{"compound": "AgGaPt₂", "space_group": "I4/mmm, tetragonal", "method": "HSE03+SOC", "calculated band gap Eg [eV]": 0.00}
{"compound": "LiGaSeS", "space_group": "I212121", "system": "+1.5% biaxial strain in the (001) plane, other dimensions held", "method": "DFT-LDA", "calculated band gap Eg [eV]": 2.33}
{"compound": "CuHg2AlSe4", "space_group": "I-42m", "method": "N12", "remark": "without LO-TO splitting", "highest-frequency Γ mode without LO–TO splitting [cm⁻¹]": 333}
{"compound": "Sn2PbSi", "space_group": "R3m", "method": "MS1", "density of electronic states g(E) within roughly 0.2 eV on either side of the Fermi level [states/eV per atom]": 0.129}
{"compound": "C₃GeSi₄", "space_group": "P4̄3m, cubic", "system": "+1.6% (001) biaxial strain", "method": "DFT-LDA", "calculated band gap Eg [eV]": 0.00}
{"compound": "F₃InZn", "space_group": "Pm3̄m, cubic", "method": "DD-r²SCANH", "calculated band gap Eg [eV]": 4.57}
{"compound": "Cd₃Hg₂S₅", "space_group": "R3m, rhombohedral", "system": "at the lattice parameters of Hg₂Zn₃S₅", "method": "HSE", "calculated direct band gap [eV]": 1.492}
{"compound": "GaNb₂P", "space_group": "R3̄m, rhombohedral", "method": "r²SCAN", "lowest zone-center optical phonon frequency (negative if imaginary) [cm⁻¹]": 157.9}
{"compound": "SiTiZr", "space_group": "I4/mmm, tetragonal", "method": "GGA-PBEsol", "density of electronic states g(E) within roughly 0.2 eV on either side of the Fermi level [states/eV per atom]": 0.873, "shear modulus (VRH average) [GPa]": 69.79, "Young's modulus (Voigt–Reuss–Hill average) [GPa]": 179.8, "ħω_p (directional average) [eV]": 3.964, "ab-plane unscreened plasma frequency [eV]": 3.961, "Drude plasma energy ħω_p along the c axis [eV]": 3.969}
{"compound": "Al₃AsBP₃", "space_group": "Pmm2, orthorhombic", "system": "+0.75% (001) biaxial strain", "method": "GFN1-xTB (tight binding)", "cell volume per atom [A^3/atom]": 19.0}
{"compound": "ZnPt2In", "space_group": "Pmm2", "system": "on the lattice of MgPt2In", "method": "HISS", "calculated band gap Eg [eV]": 0.00}
{"compound": "CaMnSn", "space_group": "P4/nmm, tetragonal", "method": "HSE", "ΔHf [eV/atom]": -0.54}